Calculated properties

elementary step N2H4* + Cl* ⟶ NH2NH* + HCl* on Cl-precovered Ru(0001) at 5.9 Cl per nm², lateral cell area: 1.02 nm²; optB88-vdW//rev-vdW-DF2 (remark: not checked against measurements); ΔE_rxn (species adsorbed separately) 1.00 eV
surface step Ir(COD)* → Ir(cyclo[CCH2CH2CHCHCH2CH2CH])* + H* on Ir(100), cod: 1,5-cyclooctadiene; r2SCAN+rVV10//rev-vdW-DF2 (remark: this method puts whole depositions too far uphill); ΔE_rxn (species adsorbed separately) -0.46 eV
elementary step Al(acac)(N(CH3)2)2* → Al(acac)(N(CH3)2)* + N(CH3)2* over RuAl(110) with mixed Al/Ru termination, acac: acetylacetonate; r2SCAN+rVV10//rev-vdW-DF2 (remark: this method puts whole depositions too far uphill; the slab's lower magnetic state isn't used); ΔE_rxn (species adsorbed separately) 0.22 eV
the reaction hfac* + HCOOH* → Hhfac* + HCOO* on Rh(100), Hhfac: hexafluoroacetylacetone (enol), hfac: hexafluoroacetylacetonate; RPBE//rev-vdW-DF2 (remark: not checked against measurements); ΔE_rxn (species adsorbed separately) -0.48 eV